Task: estimate the HISS result for RuPtNi2 [I-4m2].
Answer: calculated Eg 0.00 eV